Simulation summary

BSE on r2SCAN run on LiBH4 [F-43m] finished: X-ray linear dichroism (XLD) at the lithium K edge = 0.000 Mb, BSE core-exciton binding energy of the first Li K-edge peak = 2.6 eV